First-principles data

We ran SevenNet-l3i5 (machine-learned potential) on orthorhombic Ag6SbSn (Pmm2) (ε_biax = +1% in the (001) plane) and found that its energy relative to the unstrained cell is 0.534 meV/atom and its mean in-plane stress, positive in tension is 0.418 GPa.
We ran PET-OMat-S (machine-learned potential) on a sheet of NbSSe (+0.5% biaxial strain in its plane) and found that its energy relative to the unstrained cell is 0.644 meV/atom and its mean in-plane stress, positive in tension is 0.595 N/m.